Calculated properties

| crystal | space group | experiment | theory | remark | formation energy from the elements [eV/atom] |
|---|---|---|---|---|---|
| MoSeTe | R3m, no. 160 | - | optB88-vdW | - | -0.4 |
| Mn3Co6Ga2Sb | P-3m1, no. 164 | - | GGA-PBEsol | doubtful: it includes the strain energy of another functional's geometry | -0.2 |
| Au3In2Sb | C2/m, no. 12 | - | GGA-PBE | doubtful: it includes the strain energy of another functional's geometry | 0.0 |
| FeB-type MnB | Pnma, no. 62 | formation enthalpy = -75.3 kJ/mol (298 K) | GGA-PBEsol | - | -0.5 |